Computed values

compound, space group, case, method, remark, lowest principal value of the saddle's elastic dipole less the ground state's orientation average (positive if it expands the crystal) [eV], middle principal value of the saddle's elastic dipole less the ground state's orientation average (positive if it expands the crystal) [eV], highest principal value of the saddle's elastic dipole less the ground state's orientation average (positive if it expands the crystal) [eV]
3C-carborundum, "F-43m, No. 216", "Ca interstitial migration, path: the lowest for long-range travel, charge +2", DFT-PBEsol, a rival form or path lies close; not checked against measurements, -10.3, -3.7, 17.2
low quartz (silicon(IV) oxide), -, "B interstitial migration, path: the lowest for long-range travel along one line, charge +3", DFT-r2SCAN, a rival form or path lies close; not checked against measurements, -4.8, -0.8, 2.3
wurtzite gallium mononitride, -, "Zn interstitial migration, path: the lowest for long-range travel within one plane, charge +2", DFT-PBEsol, a rival form or path lies close; not checked against measurements, -0.1, 4.2, 9.6
β-gallium sesquioxide, -, "S interstitial migration, path: the lowest for long-range travel along one line, charge +2", DFT-PBEsol, a rival form or path lies close; not checked against measurements, -12.4, -0.9, 3.1
monoclinic zirconium(IV) oxide, "P21/c, No. 14", "In interstitial migration, path: the lowest for long-range travel within one plane, charge +1", DFT-r2SCAN, a rival form or path lies close; not checked against measurements, -11.6, 13.9, 15.8
monoclinic HfO2, P21/c, "Zr migration by the vacancy mechanism, path: the lowest for long-range travel along one line, on Hf's site, paired with a vacancy of Hf, charge -4", DFT-r2SCAN, a rival form or path lies close; not checked against measurements, -17.5, 0.9, 5.4
ordered Hf0.5Zr0.5O2, "Pc, No. 7", "Zn interstitial migration, an ordered alloy, path: the lowest for long-range travel along one line, charge 0", DFT-r2SCAN, a rival form or path lies close; not checked against measurements, -0.5, 3.7, 13.4
MnP-type nickel monosilicide, "Pnma, No. 62", "diffusion of the Ag(Ni)-V(Ni) complex, path: the lowest for long-range travel", DFT-r2SCAN, a rival form or path lies close; not checked against measurements, 1.7, 5.8, 8.3
tetragonal germanium(IV) oxide, -, "diffusion of the Ti(Ge)-V(Ge) complex, path: the lowest for long-range travel along one line, charge -4", DFT-r2SCAN, a rival form or path lies close; not checked against measurements, -5.2, 0.8, 18.0
bcc wolfram, -, "O interstitial migration, path: the lowest for long-range travel", DFT-r2SCAN, the same calculation in PBEsol missed its lab check, -10.0, -2.6, 9.2
bixbyite diindium trioxide, -, "Cl interstitial migration, path: the lowest for long-range travel, charge +1", DFT-HSE06, a rival form or path lies close; not checked against measurements, -4.5, -1.9, 8.2
beta-Si3N4, P63/m, "Ge migration by the interstitial mechanism, path: the lowest for long-range travel along one line, charge 0", DFT-PBEsol, not checked against measurements, -2.1, 0.1, 0.1
indium gallium zinc oxide, "P2/m, No. 10", "Ge interstitial migration, with its cations ordered, path: the lowest for long-range travel along one line, charge +2", DFT-r2SCAN, a rival form or path lies close; not checked against measurements, -0.8, 2.5, 6.7
carbon, "Fd-3m, No. 227", "Al interstitial migration, path: the lowest for long-range travel, charge +3", DFT-r2SCAN, this method missed its lab check, -19.2, 16.2, 16.2
zircon-type hafnium(IV) silicate, -, "B interstitial migration, path: the lowest for long-range travel along one line, charge +3", DFT-HSE06, not checked against measurements, -6.5, 5.1, 8.1
α-titanium, "P63/mmc, No. 194", "diffusion of the Re(Ti)-V(Ti) complex, path: the lowest for long-range travel within one plane", DFT-PBEsol, a rival form or path lies close; this method missed its lab check, -5.0, -0.7, 4.0
zinc blende Si0.5Ge0.5, "F-43m, No. 216", "F interstitial migration, an ordered alloy, path: the lowest for long-range travel, charge -1", DFT-HSE06, not checked against measurements, -6.2, -0.9, 8.8
alpha-aluminium, -, "diffusion of the Si(Al)-V(Al) complex, path: the lowest for long-range travel", DFT-r2SCAN, a rival form or path lies close; the same calculation in PBEsol missed its lab check, 0.5, 0.7, 5.0
rock salt titanium(IV) carbide, -, "N interstitial migration, path: the lowest for long-range travel", DFT-PBEsol, a rival form or path lies close; not checked against measurements, -4.9, 3.9, 9.5
wurtzite AlN, P63mc, "Si migration by the vacancy mechanism, path: the lowest for long-range travel within one plane, on Al's site, paired with a vacancy of Al, charge -2", DFT-HSE06, a rival form or path lies close; not checked against measurements, -14.5, -7.7, 3.8
alpha-germanium, -, "F interstitial migration, path: the lowest for long-range travel, charge -1", DFT-PBEsol, the same calculation in r2SCAN missed its lab check, -4.6, 4.1, 4.1
c-boron nitride, -, "Zr interstitial migration, path: the lowest for long-range travel, charge +2", DFT-r2SCAN, not checked against measurements, -16.5, -5.3, 10.5
wurtzite ZnO, P63mc, "C migration by the interstitial mechanism, path: the lowest for long-range travel within one plane, charge +4", DFT-PBEsol, a rival form or path lies close; not checked against measurements, -5.1, -2.2, 1.2
Au, Fm-3m, "N migration by the interstitial mechanism, path: the lowest for long-range travel", DFT-PBEsol, this method missed its lab check, -2.7, 1.2, 1.2
c-elemental silicon, -, "B interstitial migration, path: the lowest for long-range travel, charge +1", DFT-HSE06, a rival form or path lies close; the same calculation in r2SCAN missed its lab check, 7.4, 7.4, 14.3
sinoite (disilicon dinitride oxide), -, "Mn interstitial migration, path: the lowest for long-range travel along one line, charge +2", DFT-PBEsol, the supercell may bias an open shell's anisotropy; not checked against measurements, 2.4, 5.8, 12.1
body-centered cubic molybdenum, -, "diffusion of the Cu(Mo)-V(Mo) complex, path: the lowest for long-range travel", DFT-r2SCAN, the same calculation in PBEsol missed its lab check, -4.5, 0.5, 2.2
alpha-aluminum(III) oxide, -, "diffusion of the Ga(Al)-V(Al) complex, path: the lowest for long-range travel, charge -3", DFT-r2SCAN, a rival form or path lies close; not checked against measurements, -1.2, 6.4, 19.7
zinc blende aluminium arsenide, "F-43m, No. 216", "diffusion of the Si(Al)-V(Al) complex, path: the lowest for long-range travel, charge -2", DFT-r2SCAN, not checked against measurements, -3.8, -3.0, 4.3
C54 titanium disilicide, "Fddd, No. 70", "diffusion of the Ta(Ti)-V(Ti) complex, path: the lowest for long-range travel", RPBE, a rival form or path lies close; not checked against measurements, 0.6, 9.7, 16.1
magnesium monoxide, "Fm-3m, No. 225", "C interstitial migration, path: the lowest for long-range travel, charge 0", DFT-r2SCAN, the supercell may bias an open shell's anisotropy; not checked against measurements, -9.2, 1.4, 10.4
zinc-blende GaAs, F-43m, "P migration by the vacancy mechanism, path: the lowest for long-range travel, on As's site, paired with a vacancy of As, charge +1", DFT-PBEsol, a rival form or path lies close; the same calculation in r2SCAN missed its lab check, -5.2, -1.4, 13.7